Computed values

Q: What does DFT-r2SCAN give for Ga20Pt11U4 [C2/m]?
A: The bandgap calculated with spin–orbit coupling (SOC) is 0.00 eV.